1. trigonal Al5 Ga1 N6 (P31m), (10-10) surface plane, 4.7 Å film: PBE IP 5.40 eV